DFT (r2SCAN) run on SrCu4Si [#65] finished: formation energy from the elements = -0.17 eV atom⁻¹